Computed values

| compound | symmetry | case | functional | remark | result |
|---|---|---|---|---|---|
| amorphous In-Ga-Zn oxide (In:Ga:Zn = 1:3:6) | - | O atom (bonded to 1 In, 1 Ga and 2 Zn; 2.95 Å from the defect) at interstitial H (charge -1; as H on metal; nearest metals Ga at 1.6 Å, Zn at 2.0 Å, Zn at 2.1 Å, Zn at 3.2 Å and Zn at 3.3 Å) | r2SCAN | such values missed their lab check; a learned potential made the glass; usually not the lowest form at this charge | quadrupole coupling C_Q of ¹⁷O -3.32 MHz; field-gradient asymmetry η 0.74 |
| wurtzite AlN with Sr on 25% of the cation sites and Ti on 25% of the cation sites | - | stress-free, one quasi-random Al24Sr12Ti12N48 cell | PBEsol | the same calculation in r2SCAN+rVV10 missed its lab check | optical permittivity perpendicular to c 6.32; optical permittivity along c 6.37 |
| substitutional F at the O site in a-InGaZnO with In:Ga:Zn = 3:1:2 | - | at an O site originally bonded to In at 2.08 Å, In at 2.16 Å, In at 2.20 Å, In at 2.28 Å | DD-PBE0 | a learned potential made the glass; not checked against measurements; one site in one model | transition level below conduction band (+1/-1) -0.28 eV |
| HN(CH3)2_ads on ruthenium (0001) | - | - | rev-vdW-DF2 | - | shortest bond from adsorbate N to surface Ru 2.24 Å; C-N bond length within the adsorbate 1.48 Å |
| gas-phase reaction Si(NEt2)4 → Si(NHEt)(NEt2)3 + C2H4 | - | - | transition-state theory on ωB97M(2)//PBE0-D3(BJ) | not checked against measurements | log10 of the high-pressure rate constant in s⁻¹ (200 °C) -18.4; log10 of the high-pressure rate constant in s⁻¹ (300 °C) -12.7; log10 of the high-pressure rate constant in s⁻¹ (400 °C) -8.8 |
| reaction Al(hfac)(CH3)* → Al(CH3)* + hfac* on Al-terminated θ-CuAl2(001) | - | hfac: hexafluoroacetylacetonate | harmonic transition-state theory on r2SCAN+rVV10//rev-vdW-DF2 | the same calculation in rev-vdW-DF2 missed its lab check on barriers; the surface itself rearranges; the saddle has no imaginary mode on a rigid slab; the barrier may be too low, as DFT didn't follow the whole path | log10 of the backward rate constant in s⁻¹ (300 °C, per site at unit coverages) 3.6 |
| cubic diindium trioxide | - | 300 K, relaxation-time approximation | r2SCAN + Boltzmann transport (3- and 4-phonon and isotope scattering) | - | phonon frequency (below which 10% of the heat is carried) 0.49 THz; phonon frequency (below which 50% of the heat is carried) 1.6 THz; phonon frequency (below which 90% of the heat is carried) 4.0 THz |
| gaseous GeBr | - | name: bromogermylidyne radical | binary-encounter-Bethe (BEB) theory on Hartree-Fock orbitals with an ωB97M-V threshold | not checked against measurements | electron-impact ionization rate coefficient (Maxwellian electrons, kT = 2 eV) 7.5e-16 m³/s; electron-impact ionization rate coefficient (Maxwellian electrons, kT = 3 eV) 4.1e-15 m³/s; electron-impact ionization rate coefficient (Maxwellian electrons, kT = 5 eV) 2e-14 m³/s; electron-impact ionization rate coefficient (Maxwellian electrons, kT = 10 eV) 7.9e-14 m³/s |
| the aqueous cleavage of the Ti-N bond of Ti(OH)3-NHTi(OH)3 (a cluster model of the oxidised surface of a nitride of Ti) by HO2⁻ (keeping its O-O bond) | - | 3 further explicit waters, etchant at 1 mol/L, a path on which the metal first binds the new group | LC-ωPBE-D3(BJ)/SMD//B3LYP-D4 | this method missed its lab check; a lower path may exist; the metal has fewer neighbors than in many solids, so may react far more easily than its film; the metal may hold too few waters; ωB97M-V's barriers on metals are below measured ones; forms with a further bridge, which can be much lower, were left out | Gibbs energy barrier at 25 °C (largest rise from the reactants or any minimum reached first, even off the path) 42.3 kJ/mol; log10 of the Eyring rate per bond in s⁻¹ (25 °C, 1 mol/L of etchant) 5.4 |
| indium gallium zinc oxide | P2/m, monoclinic | Zn-site Al adjacent to a vacancy on the Zn sublattice, Ga and Zn ordered in rows, charge 0, spin 1/2, about C1 symmetry, nucleus: Ga with 5 O at 1.87 to 2.17 Å, 1.9 Å from the atom with the most spin | PBEsol on HSE06 geometries | this charge is never the stable one | quadrupole coupling eQVzz/h of ⁶⁹Ga -8.81 MHz; net spin on the atom (in its Voronoi cell) -0.006 electrons |
| standard-density a-SiO2 network prepared by the bond-switch technique | - | reaction Si-O + H2O → Si-OH + H-O of one molecule with one Si-O bond, at one 1.64 Å bond picked for a low product, with the attacked Si bonded to 4 O, and the leaving O to 2 Si at an angle of 143° to the bond | PBE0-D3(BJ) on r2SCAN+rVV10 geometries | the same calculation in r2SCAN+rVV10 missed its lab check on reaction energies; the glass is a bond-switching model | reaction energy (from the free gas and the empty glass, negative if favourable) -0.88 eV |
| Hf(NMe2)4 adsorbed on bare wurtzite ZnO(10-10) | - | coverage 0.54 per nm², intact | r2SCAN+rVV10 | - | deformation energy of the surface 1.90 eV; deformation energy of the adsorbate 3.96 eV; interaction energy of the deformed adsorbate and surface -9.88 eV; nonlocal dispersion term of the adsorption energy -1.09 eV |
| H-covered 4H-SiC(0001) with one adatom bound to each topmost Si | - | etch step (*C)3SiH + HCl(g) → (*C)2SiHCl + *CH (HCl breaking the Si-C back bond), 0.98 nm² cell | r2SCAN+rVV10 | not checked against measurements; on the hexagonally stacked one of this polytype's two terraces | adsorption energy before reaction (negative if bound) -0.11 eV; reaction energy (from the separated reactants to the product) 1.10 eV |
| single Sb-for-Al substitution 2.5 Å under the mixed Al–Sc termination of Al3Sc(111) | - | - | r2SCAN+rVV10 on rescaled rev-vdW-DF2 geometries | the same calculation in rev-vdW-DF2 missed its lab check on pure metals | substitution energy (Sb taken from gaseous SbH3 minus 3/2 H2, Al returned to solid Al) -1.18 eV; segregation energy (from the like site 4.9 Å deep, negative if this site is favored) -0.28 eV |
| hydroxylated monoclinic ZrO2 (-111) facet with 4.5 μ-OH groups per nm² | - | surface O atom (bonded to 2 Zr, and to Si of the adsorbate; 0.3 Å below the adsorbate-free surface's top heavy atom) beside the adsorbed product of the step O-H* + SiH2(NEt2)2 → O-SiH2(NEt2)* + HNEt2, coverage 0.75 per nm² | HSE06 ΔSCF on r2SCAN+rVV10 geometries | its lab check passed, but had no case like this; the product may have lower forms | core-level O 1s binding energy (from the vacuum level of the adsorbate-free surface, calibrated to one measured line) 535.60 eV; core-level O 1s binding-energy shift (relative to the substrate's own line) 0.97 eV |
| otherwise H-covered Ge(001)-2×1 at ε∥ = −3.0% | - | reaction Cl* + H* → HCl(g) (recombinative desorption; both atoms leave one Ge atom) with both atoms from the first of two neighbouring top atoms that aren't dimerised (GeH-Cl and GeH-H), 2.41 nm² cell | transition-state theory on r2SCAN+rVV10 | this method missed its lab check on barriers | log10 of the rate constant of crossing the barrier in s⁻¹ (300 °C) -1.9; log10 of the rate constant of crossing the barrier in s⁻¹ (400 °C) 0.4; log10 of the rate constant of crossing the barrier in s⁻¹ (500 °C) 2.2 |